Calculated properties

Q: What does r2SCAN give for MgZnO2 [I-42d]?
A: The ω_max(Γ) of the simulation cell is 552.9 1/cm.

Q: What does r2SCAN give for BaSrO2 [Pmma]?
A: The ω_max(Γ) of the simulation cell is 471.5 1/cm.